Simulation summary

the aqueous cleavage of the Si-Si bond of SiF-Si at a corner of a ten-atom cage cut from silicon and capped with H, as on a (111) face (a cluster model of silicon) by F⁻ (3 further explicit waters, etchant at 1 mol/L, associative path) was studied in ωB97M-V/SMD//B3LYP-D4 (remark: this method missed its lab check), where its electronic energy change from the isolated reactants to the product complex equals -140.1 kJ/mol.
Within ωB97M-V/SMD//B3LYP-D4, hydrolytic Si–N scission by the acid H3O⁺(aq) in a Si(NH2)2F-NH2 cluster representing silicon nitride (3 further explicit waters, etchant at 1 mol/L, associative path) (remark: this method missed its lab check) is found to have an electronic energy change from the isolated reactants to the product complex of -212.3 kJ/mol.
Within ωB97M-V/SMD//B3LYP-D4, the aqueous cleavage of the Si-O bond of Si(OH)F2-OSi(OH)3 (a cluster model of SiO2) by HF with H3O⁺ (3 further explicit waters, etchant at 1 mol/L, its parts already together, associative path) (remark: this method missed its lab check) is found to have an electronic energy change from the isolated reactants to the product complex of -58.5 kJ/mol.
Within ωB97M-V/SMD//B3LYP-D4, the Si(OSiH3)(SiH3)2-SiH3 + OH⁻ reaction in water (Si-Si cleavage, cluster model of Si under native SiO_x) (3 further explicit waters, etchant at 1 mol/L, associative path) (remark: this method missed its lab check) is found to have an electronic energy change from the isolated reactants to the product complex of -160.9 kJ/mol.
the aqueous cleavage of the Si-Sn bond of SiH3-SnH3 (a cluster model of SiGeSn) by OH⁻ (3 further explicit waters, etchant at 1 mol/L, associative path) was studied in ωB97M-V/SMD//B3LYP-D4 (remark: this method missed its lab check; a structure keeps a stray imaginary mode), where its electronic energy change from the isolated reactants to the product complex equals -103.8 kJ/mol.
the aqueous cleavage of the Si-N bond of Si(OH)3-NHSiH3 (a cluster model of silicon nitride) by HF2⁻ with NH4⁺ (3 further explicit waters, etchant at 1 mol/L, its parts already together, associative path) was studied in ωB97M-V/SMD//B3LYP-D4 (remark: this method missed its lab check), where its electronic energy change from the isolated reactants to the product complex equals -91.0 kJ/mol.
the reaction of H2SO4 with Sn(OH)3–OSn(OH)3 (model compound for SnO2) that cleaves the Sn–O linkage in aqueous solution (3 further explicit waters, etchant at 1 mol/L, its parts already together, a path on which the metal first binds the new group) was studied in ωB97M-V/SMD//B3LYP-D4 (remark: this method missed its lab check; includes the metal's uptake of water; the metal may hold too few waters; forms with a further bridge, which can be much lower, were left out), where its electronic energy change from the isolated reactants to the product complex equals -177.7 kJ/mol.
Within ωB97M-V/SMD//B3LYP-D4, the reaction of H3PO4 with Ga(OH)2(H2O)–PH2 (model compound for GaP) that cleaves the Ga–P linkage in aqueous solution (3 further explicit waters, etchant at 1 mol/L, a path on which the metal first binds the new group) (remark: this method missed its lab check; includes the metal's uptake of water; the metal may hold too few waters) is found to have an electronic energy change from the isolated reactants to the product complex of -97.7 kJ/mol.
Within ωB97M-V/SMD//B3LYP-D4, hydrolytic Si–N scission mediated by aqueous H3PO4 in a Si(OH)3-NHSiH3 cluster representing silicon nitride (3 further explicit waters, etchant at 1 mol/L, associative path) (remark: this method missed its lab check) is found to have an electronic energy change from the isolated reactants to the product complex of -90.0 kJ/mol.
Within ωB97M-V/SMD//B3LYP-D4, the breaking of the Si-O bond in a cluster model of SiO2, Si(OH)2F-OSiH3, by HF with H3O⁺ participation in the aqueous phase (3 further explicit waters, etchant at 1 mol/L, its parts already together, associative path) (remark: this method missed its lab check) is found to have an electronic energy change from the isolated reactants to the product complex of -53.7 kJ/mol.
the aqueous oxidation of the Si-P bond of SiH2(OH)-PH2 (a cluster model of phosphorus-doped silicon) by H2O2 (3 further explicit waters, etchant at 1 mol/L, multistep oxidation) was studied in ωB97M-V/SMD//B3LYP-D4 (remark: this method missed its lab check), where its electronic energy change from the isolated reactants to the product complex equals -455.7 kJ/mol.
Within ωB97M-V/SMD//B3LYP-D4, the aqueous cleavage of the Ti-N bond of Ti(OH)3-NHTi(OH)3 (a cluster model of the oxidised surface of a nitride of Ti) by HF2⁻ (3 further explicit waters, etchant at 1 mol/L, a path on which the metal first binds the new group) (remark: this method missed its lab check; includes the metal's uptake of water; the metal may hold too few waters; forms with a further bridge, which can be much lower, were left out) is found to have an electronic energy change from the isolated reactants to the product complex of -203.3 kJ/mol.